formula	symmetry	method	average electron effective mass [m_0]
InTlCl6	R-3	LDA	0.39
GeH3Br	Cmc21, #36	r2SCAN-L	0.58